tetragonal Ti2In [I4/mmm] by HSE → density of electronic states g(E) within roughly 0.4 eV on either side of the Fermi level 0.585 states/eV per atom
orthorhombic SrZrCu10 [Pmmm], Pd-for-Cu substitution (site 2 of 5), on 1 of 20 sublattice sites by MS-PBEl → density of electronic states g(E) within roughly 0.4 eV on either side of the Fermi level 0.516 states/eV per atom
orthorhombic Mg3MnO4 [Pmmm], N-for-O substitution (site 1 of 3), on 1 of 16 sublattice sites by r²SCAN → ΔE_sub 5.02 eV
CaMn2Bi2 [P21/m] by SevenNet-l3i5 (machine-learned potential) (remark: not the ground state) → V/N 25.4 Å^3/atom
tetragonal Pd4Te [P-421c] by vdW-DF2 → density of electronic states g(E) within roughly 0.2 eV on either side of the Fermi level 0.415 states/eV per atom
AuAlS2 [P42/m], (101) surface, 8.3 Å film by mTASK → E_vac − E_CBM 2.83 eV
monoclinic SrRh2Bi2 [P21/m], (010) surface plane, film thickness 9.5 Å by WC (remark: doubtful: it includes the strain energy of another functional's geometry) → surface energy γ 0.75 J m-2
tetragonal Ti6MoCu [I4/mmm], (100) surface plane, film thickness 4.3 Å by MACE-MPA-0 (machine-learned potential) → surface energy γ 1.63 J m-2
CuPd6AuSn4 [P-3m1] by GGA-PBEsol → V/N 16.5 Å^3/atom
CaTiGeO5 [C2/c], Pb substituting for Ge, 1 in 4 by r²SCAN+rVV10 → computed maximum bandgap in the neighbourhood of the Fermi energy 2.462 eV, computed highest occupied to lowest unoccupied eigenvalue gap 2.462 eV
cubic TiRuCoGe [F-43m], neutral Ge antisite on the Co site, periodic cell with 32 atoms by BEEF-vdW (remark: doubtful: the cells may be in different spin or electronic states, so their differences needn't come from the stated change) → spin polarisation near the Fermi level 41.49 %, total spin moment per cell 7.001 μB
hexagonal LaCoZn [P-62m], (10-10) surface plane, film thickness 6.1 Å by SevenNet-l3i5 (machine-learned potential) → surface energy γ 0.84 J m-2
cubic MoFe2Al [Fm-3m], (110) surface plane, film thickness 6.1 Å by r²SCAN (remark: not the ground state; doubtful) → net magnetization 0.76 μB per atom
rhombohedral Ga2AlB2As5 [R3m] by PET-OMAD-S (machine-learned potential) → incompressibility 84 GPa
cubic MnHg3Se4 [P-43m], Au-for-Mn substitution, on 1 of 4 sublattice sites by PBEsol+DMFT → maximum PM-phase persistent d-shell moment 4.488 μB, highest instantaneous on-site magnetic moment of the d electrons 4.533 μB
orthorhombic Cu2HgSiS4 [Pmn21], Au-for-Hg substitution, on 1 of 4 sublattice sites by PBEsol+D3 → ΔE_sub 0.84 eV